Calculated properties

formula & symmetry & system & functional & remark & result \\
\hline
one tungsten atom on an unsupported, defect-free monolayer of 1T-PtS2 & - & - & HSE06+rVV10 on r2SCAN+rVV10 geometries & the same calculation in r2SCAN+rVV10 missed its lab check; may not be converged; at its deepest site the atom has taken the place of one Pt, which it pushed off & −ΔE_ads at the most stable site, relative to the free atom 5.76 eV \\
one F atom on free-standing graphene with a six-atom hole (one ring) whose 6 rim atoms each carry one F & - & - & RPBE-D3(0) on r2SCAN+rVV10 geometries & barely checked against measurements & energy required to remove the atom from its most stable site to the free-atom state 2.40 eV; energy relative to ½ F2, at its deepest site -1.42 eV; deepest-site energy with respect to the adsorbed atom on the undefected layer -0.87 eV \\
one N atom on free-standing graphene with a 21.8° tilt boundary of pentagons and heptagons & - & - & HSE06-D3(BJ) on r2SCAN+rVV10 geometries & barely checked against measurements & energy required to remove the atom from its most stable site to the free-atom state 2.04 eV; energy relative to ½ N2, at its deepest site 2.83 eV; deepest-site energy with respect to the adsorbed atom on the undefected layer -1.63 eV \\
Nb & No. 229 & Ta_Nb-O_i pair, 108-site cell, d_pair = 3.69 Å, 2 host neighbors in common, CN(O–Nb) = 6 & PBEsol on rescaled r2SCAN geometries & not checked against measurements & pair binding energy (positive when binding is favorable) 0.003 eV \\
Co & No. 225 & Mn_Co-N_i pair, 108-site cell, d_pair = 3.96 Å, 1 host neighbor in common, CN(N–Co) = 6 & PBEsol on rescaled r2SCAN geometries & not checked against measurements & pair binding energy (positive when binding is favorable) -0.007 eV \\
one Zr atom on free-standing monolayer 1T-PtS2 with two S vacancies, one in each face and as close as they can be & - & - & r2SCAN+rVV10 & this method missed its lab check; the empty opening is metastable; a lower state that displaces an atom of the sheet isn't counted & −ΔE_ads at the most stable site, relative to the free atom 7.40 eV; relative energy of the deepest site (zero: Zr atom in its bulk) -1.45 eV; energy change from an adatom on the pristine sheet to the most stable site -1.93 eV \\
Mo & Im-3m & H-H pair (interstitial H), 108-site supercell, 2.20 Å apart, sharing 2 host neighbours, each H beside 4 Mo & PBEsol on rescaled r2SCAN geometries & not checked against measurements & pair binding energy (positive when binding is favorable) 0.034 eV \\
single Sb atom on free-standing monolayer 1H-MoTe2 with a single Mo vacancy & - & - & r2SCAN+rVV10 & this method missed its lab check & −ΔE_ads at the most stable site, relative to the free atom 3.16 eV; transition-state energy for penetration relative to the free atom -1.06 eV; relative energy of the deepest site (zero: Sb atom in its bulk) -0.37 eV; energy change on moving one Sb atom from the bulk to the transition state for crossing the sheet 1.73 eV; energy change from an adatom on the pristine sheet to the most stable site -2.76 eV; energy change from an adatom on the pristine sheet to the transition state for crossing the sheet -0.66 eV \\